r²SCAN run on YScAu (space group P-62m) finished: bulk modulus = 82 GPa
r²SCAN run on La2Y3Rh2 (space group C2/m) finished: states at the Fermi level per eV per atom of its element (La 5d) = 1.18, states at the Fermi level per eV per atom of its element (La 4f) = 0.10, states at the Fermi level per eV per atom of its element (Y 4d) = 0.82, states at the Fermi level per eV per atom of its element (Rh 4d) = 0.19
r²SCAN run on Y2C2F (space group C2/c) finished: mean Bader charge (Y) = 1.85 e, mean Bader charge (C) = -1.39 e, mean Bader charge (F) = -0.92 e
r²SCAN run on Fe4Co8GaGe3 (space group R-3m) finished: mean Bader charge (Fe) = 0.42 e, mean Bader charge (Co) = -0.19 e, mean Bader charge (Ga) = 0.21 e, mean Bader charge (Ge) = -0.11 e
r²SCAN run on Hf2N2S (space group P-3m1) finished: elastic constant (C11) = 308 GPa, elastic constant (C12) = 151 GPa, elastic constant (C13) = 101 GPa, elastic constant (C33) = 284 GPa, elastic constant (C44) = 100 GPa, elastic constant (C14) = 26.1 GPa
r²SCAN shifted to the HSE06 gap run on CsU2O4F5 (space group Cmcm) finished: refractive index at 589 nm (along a) = 1.56, refractive index at 589 nm (along b) = 1.73, refractive index at 589 nm (along c) = 1.55
r²SCAN run on Eu5Nb4O15 (space group P-3m1) finished: density = 7.24 g/cm³
r²SCAN+rVV10 shifted to the HSE06 gap run on AgSCl5 (space group Imma) finished: refractive index at long wavelengths = 2.38, electronic permittivity = 5.67, refractive index at 589 nm = 2.99, birefringence at long wavelengths = 0.534, birefringence at 589 nm = 1.010, onset of direct absorption at 1 per μm = 2.01 eV
r²SCAN+rVV10 run on GaSnSe2 (space group I4/mcm) finished: unscreened plasma energy of free electrons = 3.45 eV, least unscreened plasma energy over polarisations = 2.46 eV, lowest plasmon = 16.47 eV, sunlight absorbed by an opaque piece = 61 %, daylight through a 10 nm film = 56 %, width of hyperbolic range = 0.81 eV
r²SCAN run on Ag4Zn2Sn (space group I4/mmm) finished: mean Bader basin volume (Ag) = 18.7 Å³, mean Bader basin volume (Zn) = 14.5 Å³, mean Bader basin volume (Sn) = 23.1 Å³
r²SCAN shifted to the HSE06 gap run on scandium niobate (space group C2/m) finished: onset of direct absorption at 1 per μm = 5.33 eV, calculated onset above band gap = 0.51 eV, onset of direct absorption at 10 per μm = 5.53 eV, direct absorption at 589 nm = 0.00 per μm, efficiency of an ideal solar cell 0.5 μm thick by direct absorption = 0.0 %
r²SCAN run on Zr3NbAl2C2 (space group P3m1) finished: interband ε2 (3 eV) = 13, interband ε2 (5 eV) = 11
r²SCAN run on RhZn2Ge (space group P6_3/mmc) finished: calculated band gap = 0.00 eV
r²SCAN run on Na2Li2RhO4 (space group C2/m) finished: site moments (Rh) = 0.54 μB
HSE06 run on Ag(HF2)2F2 (space group C2/m) finished: sizes of the largest moments within atomic spheres (Ag) = 0.46 μB
r²SCAN run on germania (space group Ama2) finished: elastic constant (C44) = 19.7 GPa, elastic constant (C55) = 17.5 GPa, elastic constant (C66) = 19.0 GPa
r²SCAN+rVV10 shifted to the HSE06 gap run on La6RhCl11 (space group C2/m) finished: refractive index at long wavelengths = 2.47, electronic permittivity = 6.09, refractive index at 589 nm = 2.26, birefringence at long wavelengths = 0.270, birefringence at 589 nm = 0.738, onset of direct absorption at 1 per μm = 1.48 eV
r²SCAN run on MgAl2 (space group Fd-3m) (remark: metallic, and in good metals electrons carry most of the heat) finished: bulk over shear modulus = 1.94, longitudinal sound speed = 7.04 km/s, transverse sound speed = 3.89 km/s, mean sound speed = 4.34 km/s, Debye temperature = 489 K, minimum lattice thermal conductivity = 1.2 W/(m K)
HSE06 run on Ba2CuMoO6 (space group C2/m) finished: sizes of the largest moments within atomic spheres (Cu) = 0.73 μB
r²SCAN+U run on CrMoO4F (space group P4/nmm) finished: log moment slope with log volume = 0.15, hydrostatic bulk modulus = 108 GPa
r²SCAN run on Sr2IrSi (space group Amm2) finished: reflectance (450 nm) = 50 %, reflectance (550 nm) = 46 %, reflectance (633 nm) = 50 %, reflectance (650 nm) = 50 %
r²SCAN run on Ni4Zn9 (space group I-43m) finished: states at the Fermi level per eV per atom of its element (Ni 3d) = 1.03, states at the Fermi level per eV per atom of its element (Zn 3d) = 0.009
r²SCAN run on Y3SiS2 (space group Immm) (remark: metallic, and in good metals electrons carry most of the heat) finished: bulk over shear modulus = 1.45, longitudinal sound speed = 6.07 km/s, transverse sound speed = 3.64 km/s, mean sound speed = 4.03 km/s, Debye temperature = 424 K, minimum lattice thermal conductivity = 0.93 W/(m K)
r²SCAN+rVV10 run on C12H15Cl2O4P (space group P2_1) finished: hole mass (along c) = 7.1 m_e, hole mass (along b) = 36 m_e, hole mass (normal to the bc plane) = 44 m_e